Simulation summary

r²SCAN gives Rb<sub>2</sub>LaCu<sub>3</sub>F<sub>12</sub> [R-3m] a mean atomic volume of 15 Å³/atom.

r²SCAN predicts that MoNi<sub>12</sub>In<sub>3</sub> [P4/mmm] has a mean atomic volume of 12 Å³/atom.

r²SCAN predicts that ScNi<sub>2</sub>In<sub>2</sub> [P4/nmm] has a mean atomic volume of 18 Å³/atom.

r2SCAN+rVV10 predicts that Sb<sub>4</sub>Se<sub>3</sub> [R-3m] has a mean atomic volume of 28 Å³/atom.

r²SCAN gives CoPd4Cu [P4/mmm] a mean atomic volume of 14 Å³/atom.

r²SCAN gives La<sub>8</sub>Sn<sub>5</sub>As [I-4] a mean atomic volume of 33 Å³/atom.

r²SCAN gives Mg<sub>6</sub>Ag<sub>2</sub>Ga [Immm] a mean atomic volume of 20 Å³/atom.

r2SCAN+rVV10 predicts that SrPdSb [P-6m2] has a mean atomic volume of 27 Å³/atom.

r2SCAN+U+rVV10 predicts that Co(AsF<sub>3</sub>)<sub>2</sub>(AsF<sub>6</sub>)<sub>2</sub> [P2<sub>1</sub>/c] has a mean atomic volume of 13 Å³/atom.

r2SCAN+U+rVV10 gives MnCl<sub>3</sub> [C2/c] a mean atomic volume of 23 Å³/atom.

r²SCAN predicts that LaPd<sub>2</sub>Al<sub>2</sub> [P4/nmm] has a mean atomic volume of 20 Å³/atom.

r²SCAN predicts that Na<sub>5</sub>AgSi<sub>2</sub>S<sub>7</sub> [C2/c] has a mean atomic volume of 22 Å³/atom.

r2SCAN+U predicts that KInUCl<sub>6</sub> [P-31c] has a mean atomic volume of 35 Å³/atom.

r²SCAN predicts that YCmZr<sub>2</sub>O<sub>7</sub> [Imma] has a mean atomic volume of 13 Å³/atom.

r²SCAN predicts that MgRuZn [Imma] has a mean atomic volume of 16 Å³/atom.

r²SCAN predicts that Cu₂DySi₂ [I4/mmm, No. 139] has a mean atomic volume of 15 Å³/atom.

r²SCAN gives Zr<sub>2</sub>AuAl [Pmmm] a mean atomic volume of 19 Å³/atom.

r2SCAN+U+rVV10 gives MnBrCl<sub>2</sub> [C2/m] a mean atomic volume of 25 Å³/atom.

r²SCAN predicts that Sc<sub>2</sub>Mg<sub>2</sub>PdPt<sub>2</sub>Zn [P-4m2] has a mean atomic volume of 17 Å³/atom.

r²SCAN gives YMg<sub>14</sub>Hf [Amm2] a mean atomic volume of 23 Å³/atom.

r²SCAN gives KIn<sub>3</sub>O<sub>2</sub>F<sub>6</sub> [P-3m1] a mean atomic volume of 18 Å³/atom.

r²SCAN gives ordered Sr<sub>0.5</sub>Ca<sub>0.5</sub>CuF<sub>4</sub> [I-4] a mean atomic volume of 14 Å³/atom.

r²SCAN predicts that TlReF<sub>6</sub> [R-3m] has a mean atomic volume of 17 Å³/atom.

r²SCAN predicts that MgCoGa3 [Pnma] has a mean atomic volume of 16 Å³/atom.

r2SCAN+rVV10 predicts that Rb<sub>2</sub>CaH<sub>2</sub>Cl<sub>2</sub> [I4/mmm] has a mean atomic volume of 25 Å³/atom.

r²SCAN gives Tl3OsF8 [P63mc] a mean atomic volume of 18 Å³/atom.

r²SCAN gives SrNp<sub>4</sub>O<sub>12</sub> [C2/m] a mean atomic volume of 17 Å³/atom.

r2SCAN+rVV10 gives CaB<sub>12</sub>Cl<sub>12</sub> [C2/c] a mean atomic volume of 20 Å³/atom.

r²SCAN predicts that Y4IrAg3 [P4/mmm] has a mean atomic volume of 23 Å³/atom.

r²SCAN predicts that BSCCO-2223 (Sr<sub>2</sub>Ca<sub>2</sub>Bi<sub>2</sub>Cu<sub>3</sub>O<sub>10</sub>) has a mean atomic volume of 14 Å³/atom.

r²SCAN predicts that Y<sub>2</sub>MgSe<sub>3</sub> [I4/mmm] has a mean atomic volume of 23 Å³/atom.

r²SCAN gives TbTmSi<sub>2</sub>O<sub>7</sub> [C2] a mean atomic volume of 13 Å³/atom.